Simulation summary

macedonite (TiPbO₃), Ag_Pb center; r²SCAN; Bader charge of the Ag atom (defect charge +1) 1.15 e; Bader charge of the Ag atom (defect charge -1) 0.70 e
galena (PbS), Agᵢ center; r2SCAN+rVV10; Bader charge of the Ag atom (defect charge +1) 0.32 e